Computed values

## reaction Mo((CH3)3CN)2(N(CH3)2)2* → Mo((CH3)3CN)(N(CH3)2)2* + (CH3)3CN* on Si-terminated hexagonal MoSi2(10-11)
harmonic transition-state theory on rev-vdW-DF2 results
remark: this method missed its lab check on barriers; the saddle has no imaginary mode on a rigid slab
log10 k_fwd (s⁻¹) at 200 °C: 6.2
log10 k_fwd (s⁻¹) at 300 °C: 7.3
log10 k_fwd (s⁻¹) at 400 °C: 8.1
base-10 logarithm of the per-site reverse rate constant in s⁻¹ at 300 °C and unit coverages: -6.6
log10 γ at 300 °C, γ = reaction probability per gas-surface collision: 0.0

## amorphous SiO2 film surface with an areal OH density of 4.1/nm², reaction O-H* + AlMe2(OiPr) → O-AlMe2* + iPrOH (AlMe2(OiPr) = isopropoxodimethylaluminium) at a full inhibitor layer of (dimethylamino)trimethylsilane (bound by SiMe3(NMe2) + H* → SiC3H9* + C2H7N; 2.8 per nm²), less one molecule per cell,, 1.45 nm² supercell, gas pressure 10 Pa
transition-state theory on ωB97M-V//r2SCAN+rVV10 results
remark: not checked against measurements; one patch of a glass that a learned potential made; the slab has a lower form; with estimated vibrations
Arrhenius activation energy of the gaseous product's desorption step, 250 °C: 0.61 eV
log10(k_des/s⁻¹) of the gaseous product at 250 °C: 11.1

## niobium-doped R3m InGaZnO4 with a dopant concentration of 1.4×10²¹ cm⁻³ (11.1% of the indium sites), crystal with separate Ga and Zn layers, neutral dopants in a periodic supercell, undoped r2SCAN lattice parameters, Cs site symmetry, without SOC
TASK on r2SCAN geometries results
remark: the same calculation in HSE06 missed its lab check; another form is close in energy, and other methods may prefer it; dopant states pin the Fermi level, so the carrier count is an estimate
height of the Fermi level above the valence band top: 3.630 eV
blue shift of the absorption edge: 0.963 eV
electron optical mass: 0.440 mₑ
bare plasma energy: 1.61 eV

## amorphous InGaZnO4 (a-InGaZnO4), O atom (bonded to 1 In and 2 Zn; 3.01 Å from the defect) at an O vacancy (charge 0; the missing O was bonded to 2 In, 1 Ga and 1 Zn; nearest metals Ga at 1.4 Å, In at 2.0 Å, Zn at 2.5 Å, In at 2.7 Å and Zn at 3.2 Å)
DFT-r2SCAN results
remark: such values missed their lab check; a learned potential made the glass; the sign means little, as η is near 1
¹⁷O quadrupole coupling C_Q (eQV_zz/h): 4.33 MHz
EFG tensor asymmetry: 0.93

## zinc-blende InP (F-43m), C on In's site, charge +1, no free-carrier scattering, 1e20 defects/cm³
r2SCAN + T-matrix and Boltzmann transport results
remark: this method missed its lab check on dopants that give free carriers; the defect's scattering is probably a little low
lattice thermal conductivity κL at 200 K: 34.0 W m⁻¹ K⁻¹
lattice thermal conductivity κL at 400 K: 19.8 W m⁻¹ K⁻¹
lattice thermal conductivity κL at 600 K: 13.9 W m⁻¹ K⁻¹

## amorphous In-Ga-Zn oxide (In:Ga:Zn = 2:2:1), O atom (bonded to 3 In and 1 Ga; 3.89 Å from the defect) at interstitial H (charge +1; as a hydroxyl; nearest metals Ga at 2.3 Å, Ga at 2.3 Å, Zn at 2.4 Å, Zn at 2.5 Å and In at 2.6 Å)
LAK on r2SCAN geometries results
remark: such values missed their lab check; a learned potential made the glass; includes a lasting rearrangement of the glass
¹⁷O quadrupole coupling C_Q (eQV_zz/h): -2.41 MHz

## non-polar orthorhombic (Pbcn) HfO2 with C on 3.12% of the cation sites, stress-free, one quasi-random Hf31CO64 cell
r2SCAN+rVV10 results
remark: not checked against measurements
energy difference from the polar Pca2_1 phase, E − E(Pca2_1): 93.7 meV per formula unit

## unsupported (0001) nanosheet of 7 cation layers taken from the wurtzite polymorph of GaN (P6_3mc), clean slab
r2SCAN+rVV10 results
remark: not checked against measurements
eff. coordination no., cation layer 7 from the positive-polarization side: 3.7

## gaseous Hf(OMe)4(NMe3)
PBE0-D3(BJ) results
total dipole moment: 1.25 D
ε_HOMO: -7.15 eV
theoretical E_LUMO − E_HOMO: 6.89 eV
E_ZPE: 756.6 kJ/mol
molar entropy under standard conditions of pressure, 298 K: 650 J/(mol K)
harmonic wavenumber of the strongest infrared band: 1193 cm^-1

## titanium tin carbide MAX phase, (10-10) single crystal, transport along [-12-10], fully diffuse surface scattering (p = 0)
r2SCAN + a Boltzmann size-effect model results
remark: not checked against measurements; its bulk resistivity comes from a calculation that missed its lab check
thin-film resistivity at 295 K and 5 nm thickness: 20.6 uOhm cm
thin-film resistivity at 295 K and 10 nm thickness: 16.0 uOhm cm
thin-film resistivity at 295 K and 20 nm thickness: 13.5 uOhm cm

## gas-phase reaction BiH2(NEtMe) → BiH2 + NEtMe
a collision-limit estimate on PBE0-D3(BJ) results
remark: not checked against measurements
log10 of the upper limit to the high-pressure-limit rate constant (s⁻¹) at 200 °C: 1.8
log10 of the upper limit to the high-pressure-limit rate constant (s⁻¹) at 300 °C: 4.7
log10 of the upper limit to the high-pressure-limit rate constant (s⁻¹) at 400 °C: 6.7

## α-tin monoxide (#129), point defect H_{i}, charge +1, atom: Sn with 3 O at 2.12 to 2.19 Å, 4.1 Å from the defect
r2SCAN ΔSCF results
remark: such values missed their lab check, which had only other elements
Sn 3d core-level binding energy shift from the defect-free crystal: 0.20 eV
initial-state Sn 3d binding-energy shift with respect to the pristine crystal: 0.41 eV
core-hole screening component of the tin 3d XPS chemical shift vs. the defect-free crystal: -0.21 eV